Calculated properties

thermal Rh ALD (precursor: Rh(COD)Cp, reactant: H2O, substrate: Rh(100)), doses: 10 Pa for 2 s then 100 Pa for 10 s, with 5 s purges, cod: 1,5-cyclooctadiene / a mean-field microkinetic model on optB88-vdW//rev-vdW-DF2 (worse than guessing on published processes) (remark: this model missed its lab check; the model has no sink for the precursor's carbon, so any that stays limits growth; saturation is unsure, as dense layers rebuild the surface; no growth of Rh, with solid C favoured; that may be false, as this functional puts deposition too far uphill) / net Rh gain per ALD cycle at a substrate temperature of 100 °C 0.00 atoms/nm²
interfacial Pd in the Mo(110)/Ta-TaN(0001) coincidence interface (Ta-terminated TaN, WC structure type), one solute atom per 1.05 nm², matched at 15:14 surface cells, rotated by 0.4°, TaN strained by 1.4% and -0.7% / RPBE (remark: not checked against measurements; an idealized interface, with no sites tried inside the TaN) / impurity segregation energy from substitutional solution in bulk molybdenum, energetically most favourable site (negative if bound) -0.67 eV
dissociation of adsorbed Al(N(CH3)2)Cl into adsorbed AlCl and N(CH3)2 on Al-terminated Ni2Al3(10-11) / harmonic transition-state theory on optB88-vdW//rev-vdW-DF2 (remark: the same calculation in rev-vdW-DF2 missed its lab check on barriers) / log10 of the forward rate constant in s⁻¹ at 200 °C 5.0 / log10 of the forward rate constant in s⁻¹ at 300 °C 6.4 / log10 of the forward rate constant in s⁻¹ at 400 °C 7.4 / log10 of the reverse rate coefficient in s⁻¹ per surface site at 300 °C, for unit coverages of the reacting species 4.6
α-Al2O3 (R-3c), Pt on Al's site, net spin 1 μB at charge +2 and 0 μB at charge +1 / DD-r²SCAN / generalized coordinate change ΔQ, charge states +2/+1 1.49 amu^½ Å / ΔR_max between charge states +2 and +1 0.20 angstrom
dissociation of adsorbed SiH3N(CH3)2 into adsorbed N(CH3)2 and SiH3 on the Si-terminated (111) surface of C54 TiSi2 carrying 1.7 C6H6 per nm², 1.82 nm² cell / rev-vdW-DF2 (remark: this method missed its lab check on clean surfaces' barriers; the barrier may be too high, as the path starts above the reactants' lowest state) / reaction barrier measured from the adsorbed reactant 0.34 eV
monoclinic HfO2 (P21/c), Mg on Hf's site next to Ti on Hf's site, net spin 0 μB at charge 0 and 1 μB at charge -1, in a metastable form at charge -1 / DD-r²SCAN (remark: one charge is never the lowest (negative U); such barriers missed their lab check, and real ones can be far lower) / Marcus electron-capture barrier, q = 0 0.42 eV
slab model of the orthorhombic Pca21 HfO2 (100) surface (free-standing, 6 cation layers), polar axis c, 1×2 cell, bare, doped with 1 Ca for Hf and 1 O vacancy per 51 Å² cell, dopants in the outermost cation layer / PBEsol on r²SCAN+rVV10 geometries (remark: the same calculation in r2SCAN+rVV10 missed its lab check; the doped film is only metastable; the doped film is only metastable with the dopants in the middle; includes a rearrangement of a face with the dopants in the middle) / E_seg of Ca from mid-film, negative = favorable -1.375 eV per Ca
an O vacancy near the interface of amorphous Hf0.5Zr0.5O2 on amorphous SiO2, 1.9 Å into the amorphous Hf0.5Zr0.5O2 from interface 1, total charge +1, reaction: H in the O vacancy → the vacancy + H on a nearby anion / r²SCAN (remark: one path at one site in one model; not checked against measurements) / forward activation energy 2.83 eV
cubic Y2O3 (Ia-3), Sb on Y's site, on the Y site with 6 O neighbours at a mean 2.28 Å, net spin 0 μB at charge +2 and 1 μB at charge +1 / HISS (remark: one charge is never the lowest (negative U); the host also self-traps holes; such barriers missed their lab check, and real ones can be far lower) / classical h⁺ capture barrier (CCD curve crossing, q_initial = +1) 0.85 eV / Eb (Marcus), hole capture, q = +1 1.16 eV
4H-SiC (P63mc), vacancy of Si next to interstitial F, on the hexagonal site of Si, net spin 0 μB at charge +1 and 1 μB at charge 0 / HSE06 (remark: the same atoms are lower as another defect; the spin is unsure; such values missed their lab check) / free-to-bound emission linewidth at 0 K (electron capture in charge state +1) 0.37 eV
a single Ni adatom on Mo(110) under 3% of biaxial tension / GGA-PBEsol (remark: not checked against measurements) / lowest-barrier direction's hop activation energy 0.438 eV
the reaction CoCp(CO)2* → Co(cyclo[CCHCHCHCH])(CO)2* + H* on Co/Si-terminated CoSi(100) precovered with 1.9 (Cp) per nm², 1.56 nm² cell / optB88-vdW//rev-vdW-DF2 (remark: the same calculation in rev-vdW-DF2 missed its lab check on clean surfaces' barriers) / transition-state energy relative to the gas-phase reactant -1.64 eV / ΔΔE_TS (covered − clean, each vs. gas phase) 0.38 eV
Ta4N5 (I4/m), interstitial La / optB86b-vdW on r²SCAN geometries (remark: not checked against measurements; it pushes an atom of Ta off its site) / dissolution energy of La, referenced to bulk La 2.38 eV
amorphous In-Ga-Zn-O (In:Ga:Zn = 1:3:6), Zn atom (bonded to 4 O; 3.54 Å from the defect) at an O vacancy holding one H (charge -1; as H on metal; the missing O was bonded to 1 In, 1 Ga and 2 Zn; nearest metals Zn at 1.9 Å, Zn at 2.0 Å, Ga at 2.0 Å, In at 2.2 Å and Zn at 2.8 Å) / LAK on r²SCAN geometries (remark: such values missed their lab check; a learned potential made the glass; it may ionize in a larger cell; metals trap two of the electrons, and in HSE06 such forms are almost never as stable as charge +1) / C_Q(⁶⁷Zn) 12.4 MHz
reaction Ir(C2H4)2(Cp)* → Ir(C2H4)(Cp)* + C2H4* on Ir(211) / rev-vdW-DF2 (remark: this method missed its lab check; an adsorbate's ring lies on the surface, and has nearly left its metal; it probably has a faster way to split; only an estimate, as no saddle converged; further bonds break past the saddle) / reaction barrier measured from the adsorbed reactant 0.29 eV
α-cristobalite SiO2(101) with 4.9 single silanols per nm², band of the torsion of OH bonded to Si (mixed with the wag of NH2 bonded to N and Ru; one mode per cell) at the reacting site after the step O-Ru(EtCp)* + N2H4 → O-Ru(NHNH2)* + EtCpH (earlier: Ru(EtCp)(dmpd) binds at O-H and loses dmpd as Hdmpd; dmpd = 2,4-dimethylpentadienyl), 1.6 nm² cell / r²SCAN+rVV10 (remark: the product may have lower forms) / fraction of the band's vibrational character from the assigned motion 51 %